According to DFT-HSE06, Ge$_\text{S}$ (site 4 of 5) in ZnS (space group #8) (1 in 20) has a calculated gap between filled and empty levels of 0.000 eV. According to DFT-PBEsol, Se substituting for Sb (site 1 of 2) in In4P3Sb (space group P1) (1 in 4) has a calculated gap between filled and empty levels of 0.000 eV. According to DFT-HSE06, Ni$_\text{Sb}$ (5-fold site) in stibnite (Sb$_{2}$S$_{3}$) (1 in 16) has a calculated gap between filled and empty levels of 0.605 eV, a net spin moment of the cell of 1 μB and a largest spin moment on one atom of 0.899 μB. According to DFT-PBEsol, Cd$_\text{Ga}$ (site 1 of 5) in ordered In$_{0.375}$Ga$_{0.625}$Sb (space group #156) (1 in 15) has a calculated gap between filled and empty levels of 0.000 eV. According to PBE0-1/3, FrTlCl$_{3}$ (space group #148) has a calculated gap between filled and empty levels of 3.425 eV. According to evGW@r2SCAN, P substituting for O (site 1 of 3) in brownmillerite Sr2In2O5 (space group Ima2) (1 in 20) has a calculated gap between filled and empty levels of 1.455 eV. According to DFT-r2SCAN, Br$_\text{F}$ (2-fold site) in orthorhombic YbF$_{3}$ (1 in 24) (remark: 4f levels left out) has a calculated gap between filled and empty levels of 6.620 eV. According to DFT-HSE06, neutral H$_\text{i}$ in RbH$_{4}$VO$_{2}$F$_{4}$ (space group #15) (24-atom cell) has a calculated gap between filled and empty levels of 0.222 eV, a net spin moment of the cell of 5 μB and a largest spin moment on one atom of 2.341 μB. At the DFT-HSE06 level, a neutral Al-on-P antisite (next to 4 Al) in GaAl5P2As4 (space group P3m1) (48-atom cell) shows a calculated gap between filled and empty levels of 0.123 eV and a largest spin moment on one atom of 0.377 μB. According to PBE0-1/3, neutral Ga$_\text{As}$ in ordered Ga$_{0.5}$Al$_{0.5}$P$_{0.5}$As$_{0.5}$ (space group #25) (32-atom cell) has a calculated gap between filled and empty levels of 0.000 eV. According to r2SCAN+rVV10, S substituting for Ge in GeAs2Te4 (space group R-3m) (1 in 4) has a calculated gap between filled and empty levels of 0.000 eV. According to HSE06+D3(BJ), neutral Va$_\text{Cd}$ (site 1 of 2) in CdSnO$_{2}$ (space group #25) (24-atom cell) (remark: doubtful: a label or description may not fit the structure that was computed) has a calculated gap between filled and empty levels of 0.000 eV.